Computed values

glassy Hf2Si2O5N2, reaction Hf-N + NH3 → Hf-NH2 + H-N of one molecule with one Hf-N bond, molecule in place ahead of cleavage of one typical 2.38 Å bond, between the attacked Hf center with 4 O and 2 N ligands and a leaving N connected to 2 Si and 2 Hf at 94, 96 and 141 degrees to that bond | r²SCAN+rVV10 (remark: a learned potential made the glass) | Bader charge of the attacked Hf 2.63 e | Bader charge of the leaving N -2.17 e | Bader charge of the molecule's N -1.25 e | Bader charge of the transferred H 0.41 e